HfCoZn (Cmcm) by GGA-PBEsol -> lowest optical phonon at the zone centre (negative if imaginary) 120.8 cm⁻¹
CrW2 (C2/m) by PET-OMat-S (machine-learned potential) -> lowest optical phonon at the zone centre (negative if imaginary) 123.9 cm⁻¹
La3P2Se (Immm), fixed La3P2S cell by HSE06 hybrid DFT -> lowest optical phonon at the zone centre (negative if imaginary) 93.85 cm⁻¹
CuAl2-type Ta2Ni (I4/mcm), -1% biaxial strain parallel to (100) by r2SCAN meta-GGA -> lowest optical phonon at the zone centre (negative if imaginary) 81.15 cm⁻¹
Ti2Ni3 (C2/m) by GGA-PBEsol -> lowest optical phonon at the zone centre (negative if imaginary) 154.9 cm⁻¹, electron-phonon coupling constant λ 0.479, electrons' mean free path at 300 K 2.485 nm
CdNiSnSe4 (I-4), fixed CdZnSnSe4 cell by r2SCAN meta-GGA (remark: doubtful: the run may have ended in a false, metastable or unconverged electronic or spin state) -> lowest optical phonon at the zone centre (negative if imaginary) -635.3 cm⁻¹
Bi2O2Se (I4/mmm) by r2SCAN meta-GGA -> lowest optical phonon at the zone centre (negative if imaginary) 15.90 cm⁻¹
orthorhombic Bi2SiO5 (Cmc21), [001]–[010] shear strain: +1.2% by GGA-PBEsol -> lowest optical phonon at the zone centre (negative if imaginary) 59.93 cm⁻¹, mean electronic relative permittivity 5.013, long-wavelength refractive index (mean over directions) 2.239
AgAuN4Te2 (P-1) by HSE06+D3 -> lowest optical phonon at the zone centre (negative if imaginary) 31.92 cm⁻¹
BaCu4P2 (R-3m) by GGA-PBEsol -> lowest optical phonon at the zone centre (negative if imaginary) 78.12 cm⁻¹
NbRu3Si4 (R3) by GGA-PBEsol -> lowest optical phonon at the zone centre (negative if imaginary) 149.3 cm⁻¹
Cu2CdSiSe2Te2 (Fmm2) by GGA-PBEsol -> lowest optical phonon at the zone centre (negative if imaginary) 40.19 cm⁻¹, mean lattice thermal conductivity at 300 K 3.608 W/(m K), mean lattice thermal conductivity at 300 K with a single isotope of each element 3.656 W/(m K)
PtAgCu2 (P2/m) by GGA-PBEsol -> lowest optical phonon at the zone centre (negative if imaginary) 59.78 cm⁻¹, electron-phonon coupling constant λ 0.133, electrons' mean free path at 300 K 28.92 nm
Li3ClI2 (Imm2), +0.75% biaxial strain parallel to (001) by r2SCAN meta-GGA -> lowest optical phonon at the zone centre (negative if imaginary) 46.95 cm⁻¹, mean electronic relative permittivity 2.895, long-wavelength refractive index (mean over directions) 1.701
CuIn3Sb2Te2 (P-4m2), -3% uniaxial strain along [100], other dimensions held by GGA-PBEsol -> lowest optical phonon at the zone centre (negative if imaginary) 28.50 cm⁻¹
RaAg2Cl6 (Immm) by HSE06 hybrid DFT (remark: doubtful: it relaxed to a cell whose proportions differ from the given one's by over 8%) -> lowest optical phonon at the zone centre (negative if imaginary) 21.57 cm⁻¹
Zr4CdGa (I422) by HSE06 hybrid DFT -> lowest optical phonon at the zone centre (negative if imaginary) 99.31 cm⁻¹
MnFe2Ni (I4/mmm), -1% biaxial strain parallel to (001) by r2SCAN meta-GGA (remark: doubtful: it relaxed to a cell whose proportions differ from the given one's by over 8%) -> lowest optical phonon at the zone centre (negative if imaginary) 173.5 cm⁻¹
Au7Co (Fm-3m) by r2SCAN meta-GGA (remark: not the ground state) -> lowest optical phonon at the zone centre (negative if imaginary) 37.61 cm⁻¹
GaBrI2 (P-1), at p = 4 GPa by r²SCAN+D3(BJ) -> lowest optical phonon at the zone centre (negative if imaginary) 39.46 cm⁻¹
Mg2HgSSe2 (P3m1) by GGA-PBEsol -> lowest optical phonon at the zone centre (negative if imaginary) 27.83 cm⁻¹
Ti2In (Cmcm), -1.5% biaxial strain parallel to (001) by GGA-PBEsol -> lowest optical phonon at the zone centre (negative if imaginary) 25.49 cm⁻¹
Mo3WO12 (P1), +3% biaxial strain in the (001) plane, other dimensions held by GGA-PBEsol -> lowest optical phonon at the zone centre (negative if imaginary) 49.93 cm⁻¹, mean electronic relative permittivity 5.595, long-wavelength refractive index (mean over directions) 2.365
ZrIr2Zn (P4/mmm) by SevenNet-0 (machine-learned potential) -> lowest optical phonon at the zone centre (negative if imaginary) 79.47 cm⁻¹